DFT results

1. interstitial H near the interface of SiO2 on the polar faces of 4H-SiC (model 3), 0.1 Å into the amorphous SiO2 from interface 2, the C face, (000-1), of 4H-SiC against SiO2, bonded to 1 C at charge +1, bonded to 1 Si at charge -1: HSE06 (remark: one site in one model; its depth differs with its charge; this method missed its lab check) effective electron correlation energy, U_eff, of the defect in charge state 0 -1.52 eV